tetragonal Li2CoSnS4 [I-42m]
functional: LDA
magnetization M: 0.38 μB per atom

rhombohedral CoNbO3 [R-3]
functional: PBEsol
magnetization M: 0.00 μB per atom

cubic Co3Ni [Pm-3m]
functional: HSE06
magnetization M: 1.55 μB per atom

tetragonal CoNi5 [P4/mmm], +1.6% strain along [110], no Poisson relaxation
functional: PBEsol
magnetization M: 0.79 μB per atom

monoclinic MnFe2Pt3 [P2/m], lattice parameters set to MnFe2Ni3 values
functional: TASK
magnetization M: 1.69 μB per atom

CrNi2Pd [P4/mmm]
functional: r²SCAN+rVV10
magnetization M: 0.56 μB per atom

Na2MoBr6 [R-3], -3% uniaxial strain along [11-20]
functional: r²SCAN+rVV10
magnetization M: 0.22 μB per atom

Mn3Pt2 [P4/mmm]
functional: OFR2
remark: not the ground state; doubtful
magnetization M: 1.84 μB per atom

MgV2O5 [Cmcm]
functional: PBEsol+U
magnetization M: 0.25 μB per atom

HfZrMn4 [F-43m]
functional: HSE06
magnetization M: 1.82 μB per atom

PdNi2Ga [P4/mmm], -0.8% biaxial strain in the (110) plane
functional: AM05
magnetization M: 0.17 μB per atom

Sr2Co3O5 [Immm]
functional: HISS
remark: doubtful: it relaxed to a cell whose proportions differ from the given one's by over 8%
magnetization M: 0.90 μB per atom